At the DFT (PBEsol) level, InGa3P4 (space group Cm) shows a mean distance from the P site to its 4 nearest neighbours of 2.405 Å.
At the DFT-LDA level, monoclinic Al1 Ga3 P4 (space group Cm) shows a mean distance from the P site to its 4 nearest neighbours of 2.342 Å.
According to DFT (PBEsol), Rb2AgPO4 (space group P21/m) has a mean distance from the P site to its 4 nearest neighbours of 1.561 Å.
At the DFT (r2SCAN) level, monoclinic Ir1 P2 (space group P2_1/c) shows a mean distance from the P site to its 4 nearest neighbours of 2.336 Å.
According to DFT (PBE), monoclinic Al1 Ga2 In1 P4 (space group Cm) has a mean distance from the P site to its 4 nearest neighbours of 2.435 Å.
According to DFT (PBE), monoclinic Al1 Ga1 In2 P4 (space group Pm) has a mean distance from the P site to its 4 nearest neighbours of 2.482 Å.
At the DFT (PBEsol) level, monoclinic Ga3 In3 P4 Sb2 (space group Cm) shows a mean distance from the P site to its 4 nearest neighbours of 2.491 Å.
At the DFT (PBEsol) level, In3GaP4 (space group Cm) shows a mean distance from the P site to its 4 nearest neighbours of 2.500 Å.
At the DFT (r2SCAN) level, monoclinic Al2 Ga1 In1 P4 (space group Pm) shows a mean distance from the P site to its 4 nearest neighbours of 2.414 Å.
At the rev-vdW-DF2 level, monoclinic Al1 Ga3 P2 Sb2 (space group Cm) shows a mean distance from the P site to its 4 nearest neighbours of 2.382 Å.
According to DFT (PBEsol), monoclinic Ga1 In7 P1 Sb7 (space group Cm) has a mean distance from the P site to its 4 nearest neighbours of 2.576 Å.
At the DFT (PBE) level, In2GaSb2P (space group Cm) shows a mean distance from the P site to its 4 nearest neighbours of 2.564 Å.